Task: estimate the DFT (PBE) result for the (11-20) surface of WC-type MoN [P-6m2] (4.3 Å film).
Answer: ⟨d_NN⟩ 2.089 Å, z_max − z_min of the slab's atomic positions 2.717 Å and minimum distance between any two atoms 2.060 Å

Q: What does DFT (PBEsol) give for the (10-10) surface of ZrRu2 [P63/mmc] (13.3 Å film)?
A: The surface energy γ is 2.75 J m-2.

Q: What does DFT (r2SCAN) give for a neutral barium vacancy in cubic MnBaO3 (relative to the pure elements, supercell of 40 atoms) (remark: doubtful: it includes the strain energy of another functional's geometry)?
A: The formation energy E_f is 9.64 eV.

Q: What does PBE+D3(BJ) give for Br substituting for Te (site 3 of 3) in Ti4S2Se3Te3 [P3m1] (1 in 9)?
A: The electronic density of states near the Fermi level (within about 0.4 eV) is 0.605 states/eV per atom.

Task: estimate the PW91 result for orthorhombic HgCdSTe [No. 25].
Answer: bulk modulus B_0 41 GPa

Q: What does SevenNet-l3i5+D3(BJ) (machine-learned potential) give for a neutral In vacancy (site 1 of 6) in In2SeS [Cm] (36-atom cell, from the pure elements)?
A: The formation energy E_f is 2.21 eV.

Task: estimate the DFT (PBEsol) result for orthorhombic SnCu2Ag [No. 31] (remark: without LO-TO splitting).
Answer: highest phonon wavenumber at q = 0 (without LO–TO splitting) 196 cm⁻¹

Task: estimate the DFT (r2SCAN) result for the neutral cadmium self-interstitial in trigonal ZnCdMgTe3 [No. 156] (24-site supercell).
Answer: maximum host-atom displacement 0.129 Å